Calculated properties

[SevenNet-0+D3(BJ) (machine-learned potential)] SiSbH (#156) (remark: without LO-TO splitting): highest zone-center phonon = 2127 cm⁻¹
[LDA] CaInSe2 (#123) (remark: without LO-TO splitting): highest zone-center phonon = 206 cm⁻¹